Calculated properties

We ran r2SCAN meta-GGA on LiZn3 [P63/mmc] and found that its unit cell dimension a is 5.434 angstrom and its c-axis lattice parameter is 4.312 angstrom.
When CrZrHfN$_3$ [I4mm, No. 107] is calculated with DFT (PBE), the elastic modulus C$_{13}$ is 118.0 GPa, the elastic modulus C$_{33}$ is 438.4 GPa, the elastic modulus C$_{44}$ is 118.1 GPa, the largest on-site spin moment is 2.386 μB, the VRH Poisson's ratio is 0.245 and the longitudinal wave velocity of the polycrystalline aggregate is 6.779 km/s.
When W$_4$SeTe$_7$ [Pm, No. 6] is calculated with DFT-LDA (remark: doubtful: it includes the strain energy of another functional's geometry), the enthalpy of formation is -0.10 eV atom⁻¹.
When the (11$\bar{2}$0) face of Pd$_2$SeTe [P$\bar{6}$m2, No. 187] (d$_{slab}$ = 4.1 Å) is calculated with DFT-LDA, the workfunction is 4.75 eV.
When the (100) face of beta-lithium sulfate [P2$_1$/c, No. 14] (d$_{slab}$ = 8.1 Å) is calculated with HSE06@PBE, the E$_{vac}$ − E$_{VBM}$ is 8.47 eV.
We ran DFT (PBEsol) on the (11$\bar{2}$0) face of Si$_2$CGe [R3m, No. 160] (d$_{slab}$ = 7.0 Å) and found that its surface energy per unit area is 1.21 J/m².
When Ga$_8$CoY$_2$ [P4/mmm, No. 123] is calculated with DFT (PBEsol), the average DOS within approximately ±0.4 eV of the Fermi level is 0.330 states/eV per atom.
When GeCSi$_{14}$ [Pm, No. 6] is calculated with GFN1-xTB (tight binding), the longitudinal wave velocity of the polycrystalline aggregate is 7.189 km/s, the aggregate shear-wave velocity V$_S$ is 3.383 km/s and the Debye temperature from elastic constants is 414.5 K.
When a magnesium atom occupying a titanium lattice site (8-fold site) in Ti$_5$Ge$_3$ [P6$_3$/mcm, No. 193] (1/20 substitution) is calculated with WC (remark: doubtful: it includes the strain energy of another functional's geometry), the substitutional energy is 1.59 eV.
We ran r2SCAN meta-GGA on RuNiAl2 [P4/mmm] and found that its enthalpy of formation is -0.74 eV atom⁻¹.
When the (001) face of wulfenite (lead molybdate) (d$_{slab}$ = 12.0 Å) is calculated with HSE06@PBE, the calculated minimum direct band gap is 3.921 eV.
We ran DFT-LDA on the (100) face of MnTaGe$_4$ [C2/m, No. 12] (d$_{slab}$ = 12.2 Å) and found that its workfunction is 4.84 eV.
When the (11$\bar{2}$0) face of InZnScO$_4$ [R3m, No. 160] (d$_{slab}$ = 8.5 Å) is calculated with SevenNet-0 (machine-learned potential), the surface energy per unit area is 0.97 J/m².
We ran DFT (PBEsol) on the (010) surface of Ba2Sn [Pnma] (5.5 Å film) and found that its average nearest-neighbour interatomic distance is 3.408 angstrom, its z$_{max}$ − z$_{min}$ of the slab's atomic positions is 3.680 angstrom and its smallest interatomic separation is 3.400 angstrom.
When the (11$\bar{2}$0) face of In$_2$NAs [R3m, No. 160] (d$_{slab}$ = 3.9 Å) is calculated with DFT (PBEsol), the E$_{vac}$ − E$_{VBM}$ is 5.26 eV.
We ran DFT-LDA on the (001) face of CoIrSi$_2$ [P2$_1$, No. 4] (d$_{slab}$ = 9.2 Å) and found that its calculated VBM–CBM gap is 0.00 eV.